## (100)-oriented NaBeP surface (space group P4/nmm, No. 129), 7.5 Å film
hybrid DFT (HSE06) results
surface formation energy: 0.60 J/m²

## NbRu₅Si₄ (space group P4/mmm, No. 123)
TASK results
remark: doubtful
density of states N(E) averaged over approximately EF ± 0.2 eV: 0.319 states/eV per atom